DFT results

| Compound | Space group | Case | Method | Remark | Result |
|---|---|---|---|---|---|
| rock-salt gallium(II) telluride | - | +1% uniaxial deformation along [110] | DFT (r2SCAN) | - | DOS within ~0.2 eV of EF 0.396 states/eV per atom; average Fermi velocity 11.37 10⁵ m/s; strain-induced change in total energy 0.327 meV per atom; uniaxial stress (+ tensile, − compressive) 0.541 GPa |
| Ru3Ni2Cu | P4mm | ε_biax = -2.25% in the (001) plane, all other strains zero | DFT (r2SCAN) | - | DOS within ~0.2 eV of EF 1.130 states/eV per atom; strain-induced change in total energy 23.77 meV per atom; avg. in-plane stress (+ = tension) -14.29 GPa |
| HgInSb | C2/m | - | WC | - | DOS within ~0.2 eV of EF 0.356 states/eV per atom |
| GdSc2ZnN | P4/mmm | under an applied pressure of 5 GPa | LDA+U | - | DOS within ~0.2 eV of EF 0.749 states/eV per atom; spin polarization near the Fermi level -18.59 %; highest spin magnetic moment among all atomic sites 6.958 Bohr magnetons |
| hcp platinum | - | - | MS-PBEl | doubtful | DOS within ~0.2 eV of EF 1.715 states/eV per atom |
| V3Mo2Cr4 | P-3m1 | under +4.5% shear between [1-100] and [11-20] | DFT (r2SCAN) | - | DOS within ~0.2 eV of EF 0.552 states/eV per atom; strain-induced change in total energy 7.204 meV per atom; shear stress τ 4.052 GPa |
| Sc3VRu4 | R-3m | - | WC | - | DOS within ~0.2 eV of EF 0.588 states/eV per atom |
| IrNiCu2 | C2/m | - | HSE12s+SOC | - | DOS within ~0.2 eV of EF 0.336 states/eV per atom; average Fermi velocity 5.513 10⁵ m/s |